Simulation summary

Formula & Space group & Case & Functional & Remark & Energy of substitution [eV] \\
\hline
CoTa4P & I422, no. 97 & point defect As_P, 1 out of 4 & r²SCAN-L & doubtful: it includes the strain energy of another functional's geometry & 1.16 \\